Crystal; Space group; System; Theory; Remark; Result
Al4SbAs3; P-43m, no. 215; point defect C_As; r2SCAN+rVV10 with HSE06 band edges; -; "E(-/0) - E_VBM 0.08 eV; E_CBM - E(-/0) 1.28 eV"
monoclinic hafnia; -; Si_Hf-Cu_i complex; PBE0; -; "E(2+/3+) - E_VBM 1.02 eV; E(+/2+) - E_VBM 2.92 eV; E(0/+) - E_VBM 4.51 eV; E(-/0) - E_VBM 4.85 eV"
SrCuSeF; P4/nmm, no. 129; point defect Se_F; r2SCAN with HSE06 band edges; -; "E(-/0) - E_VBM 0.11 eV; E_CBM - E(-/0) 2.38 eV"
zinc-blende indium(III) phosphide; F-43m, no. 216; Cd_In-Zn_In complex; DFT-HSE06; "the host may rearrange around Cd_In–Zn_In(0); Cd_In–Zn_In(-1) may not be converged"; "E(-/0) - E_VBM 0.19 eV; E_CBM - E(-/0) 1.16 eV"
HgCdSeS; R3m, no. 160; point defect F_S; r2SCAN+rVV10 with HSE06 band edges; -; "E(0/+) - E_VBM 0.69 eV; E_CBM - E(0/+) 0.01 eV"
Cu2CdSnSe3S; Cm; F on Se's site, site 4b at 0.14 0.25 0.77; r2SCAN with HSE06 band edges; -; "E(0/+) - E_VBM 0.73 eV; E_CBM - E(0/+) 0.01 eV"
tetragonal lanthanum vanadate; -; point defect H_i; r2SCAN with HSE06 band edges; -; "E(0/+) - E_VBM 3.55 eV; E_CBM - E(0/+) 1.03 eV"
orthorhombic germanium monosulfide; -; point defect V_Ge; r2SCAN+rVV10 with HSE06 band edges; -; "E(-/0) - E_VBM 0.17 eV; E_CBM - E(-/0) 1.51 eV; E(2-/-) - E_VBM 0.25 eV; E_CBM - E(2-/-) 1.44 eV"
silver selenite; P2_1/c, no. 14; point defect V_O, reduced coordinates (0.31, 0.22, 0.81), position 4e; DFT-HSE06; "further charges may be stable; From another starting structure this defect rearranged the whole cell, so a lower form exists, its energies are upper limits, and its levels may be wrong"; "E(+/2+) - E_VBM 1.08 eV; E_CBM - E(+/2+) 2.27 eV; E(0/+) - E_VBM 1.44 eV; E_CBM - E(0/+) 1.90 eV"
yttrium tungsten nitride (YWN3); P2_1/m, no. 11; point defect N_i; DFT-HSE06; further charges may be stable; "E(+/3+) - E_VBM 1.00 eV; E_CBM - E(+/3+) 1.39 eV; E(-/+) - E_VBM 1.32 eV; E_CBM - E(-/+) 1.06 eV; E(3-/-) - E_VBM 2.32 eV; E_CBM - E(3-/-) 0.06 eV"
HgGa4Sb4Te; R3m, no. 160; point defect V_Sb, 3a (0, 0, 0.05); DD-RSH-CAM; further charges may be stable; "E(0/+) - E_VBM 0.12 eV; E_CBM - E(0/+) 0.57 eV; E(-/0) - E_VBM 0.33 eV; E_CBM - E(-/0) 0.36 eV"
monoclinic zirconium dioxide; P2_1/c, no. 14; Sc_Zr-Ta_Zr complex; DFT-HSE06; -; "E(+/2+) - E_VBM 0.29 eV; E_CBM - E(+/2+) 4.92 eV; E(0/+) - E_VBM 0.38 eV; E_CBM - E(0/+) 4.83 eV; E(-/0) - E_VBM 4.77 eV; E_CBM - E(-/0) 0.44 eV"
ZnIn2Te3Se; P1, no. 1; point defect V_In, 1a (0.48, 0.52, 1.0); r2SCAN+rVV10 with HSE06 band edges; -; "E(-/+) - E_VBM 0.46 eV; E_CBM - E(-/+) 1.19 eV; E(3-/2-) - E_VBM 1.41 eV; E_CBM - E(3-/2-) 0.23 eV"
K3BAs2; C2/c, no. 15; point defect Si_B; DD-RSH-CAM; -; "E(0/+) - E_VBM 0.90 eV; E_CBM - E(0/+) 1.90 eV; E(-/0) - E_VBM 1.71 eV; E_CBM - E(-/0) 1.10 eV"
strontium calcium telluride (SrCa3Te4); Cmmm, no. 65; point defect F_Te, 4h position, fractional coordinates 0.26, 0, 0.5; r2SCAN+rVV10 with HSE06 band edges; -; "E(0/+) - E_VBM 2.27 eV; E_CBM - E(0/+) 0.04 eV"
orthorhombic Y2TiO5; Pnma, no. 62; point defect Zr_Y, Wyck. 4c, x/a = 0.14, y/b = 0.25, z/c = 0.56; r2SCAN with HSE06 band edges; further charges may be stable; "E(0/+) - E_VBM 4.24 eV; E_CBM - E(0/+) 0.94 eV"
magnesium zinc selenide (MgZn2Se3); Cc, no. 9; point defect V_Se, 4a (0.39, 0.08, 0.13); DFT-HSE06; -; "E(0/2+) - E_VBM 1.65 eV; E_CBM - E(0/2+) 1.13 eV"
gold gallium sulfide (AuGaS2); Cc, no. 9; point defect V_Au; DFT-HSE06; -; "E(-/0) - E_VBM 0.07 eV; E_CBM - E(-/0) 2.07 eV"
chalcopyrite BeSnP2; -; point defect Sb_Sn; r2SCAN with HSE06 band edges; -; "E(0/+) - E_VBM 1.22 eV; E_CBM - E(0/+) 0.42 eV; E(-/0) - E_VBM 1.49 eV; E_CBM - E(-/0) 0.15 eV"
cassiterite (stannic oxide); -; point defect Pd_Sn; DD-RSH-CAM; -; "E(2-/-) - E_VBM 3.75 eV; E_CBM - E(2-/-) 0.40 eV"
anatase TiO2; I41/amd; Y on Ti's site next to a vacancy of O; DFT-HSE06; Y_Ti–v_O(+1) is lower with its parts further apart; "E(+/2+) - E_VBM 0.74 eV; E_CBM - E(+/2+) 2.90 eV"
copper zirconium sulfide (Cu4Zr7S16); R3m, no. 160; point defect V_Cu, 3a (0, 0, 0.12); r2SCAN with HSE06 band edges; further charges may be stable; "E(-/0) - E_VBM 0.02 eV; E_CBM - E(-/0) 1.07 eV"
corundum (aluminum oxide); -; C_Al-N_O complex; DFT-r2SCAN; "C_Al–N_O(-4) has rearranged away from the named sites; C_Al–N_O(-4) may not be converged; C_Al–N_O(-6) can rearrange into a lower defect; C_Al–N_O(-6) has rearranged away from the named sites; some electrons of C_Al–N_O(-6) may be the host's own; C_Al–N_O(-6) may not be converged; the host may rearrange around C_Al–N_O(-6); the host may rearrange around C_Al–N_O(-4)"; E(6-/4-) - E_VBM 7.19 eV
lithium aluminum nitride; Ia-3, no. 206; point defect Mg_Al; DFT-HSE06; further charges may be stable; "E(-/0) - E_VBM 0.63 eV; E_CBM - E(-/0) 3.52 eV"